DFT results

Formula; System; Theory; Remark; Energy of the final state relative to the neutral dangling bond alone and HF in the gas [eV]
trivalent Ge center back-bonded to two Ge atoms and one O atom near the Ge(001)/GeO2 interface; 0.9 Å into the Ge from interface 1, total charge 0, reaction: Ge• + HF → Ge-F + H; HISS; "one path at one site in one model; the path dips below its end; not checked against measurements"; 1.41